Computed values

* Ti2CN [I41/amd], Ru on Ti's site, an ordered alloy: r²SCAN Bader charge on Ru 0.85 e, magnetic moment on the Ru atom 0.0 μB, trace of the relaxation volume tensor 0.0 Å³, shortest ruthenium-carbon distance 2.07 Å, shortest ruthenium-nitrogen distance 2.17 Å